hybrid DFT (HSE06) gives Ge on Zr's site next to Nb on Zr's site in monoclinic ZrO2 in P21/c a metastable (+1/0) thermodynamic transition level above the valence band edge of 3.86 eV, a metastable (+1/0) thermodynamic transition level below the conduction band edge of 1.35 eV, a metastable (0/−1) thermodynamic transition level above the valence band edge of 3.29 eV and a metastable (0/−1) thermodynamic transition level below the conduction band edge of 1.91 eV.
hybrid DFT (HSE06) gives a N–H defect pair (N$_\text{O}$–H$_\text{i}$) in monoclinic HfO$_{2}$ a metastable (+4/+3) thermodynamic transition level above the valence band edge of 1.02 eV, a metastable (+4/+3) thermodynamic transition level below the conduction band edge of 4.67 eV, a metastable (+3/+2) thermodynamic transition level above the valence band edge of 0.82 eV, a metastable (+3/+2) thermodynamic transition level below the conduction band edge of 4.87 eV, a metastable (+2/+1) thermodynamic transition level above the valence band edge of 2.01 eV and a metastable (+2/+1) thermodynamic transition level below the conduction band edge of 3.68 eV.